{"compound": "CdAg₂GeTe₂Se₂", "space_group": "C2", "system": "+1.5% (100) biaxial strain, out-of-plane dimension fixed", "method": "r2SCAN", "computed smallest direct gap [eV]": 0.187}